## 4H-silicon carbide, chromium replacing carbon (CrC), polytype 4H, k site, charge state +1, 3 unpaired e⁻, off-site relaxation to Cr_i-V_C-like configuration
DFT (PBEsol) results
remark: from a small supercell, whose images affect the defect strongly
on-site IFC of Cr (softest axis): 12.2 eV/Å²
intermediate principal value of the onsite force-constant tensor Φii of the chromium atom: 26.5 eV/Å²
on-site IFC of Cr (stiffest axis): 26.8 eV/Å²